Computed values

Pd2Ag2Zn (I4/mmm)
functional: r²SCAN
lattice constant a: 2.931 Å
lattice constant c: 17.96 Å
density: 10.63 g/cm³
mean distance to the nearest neighbour: 2.689 Å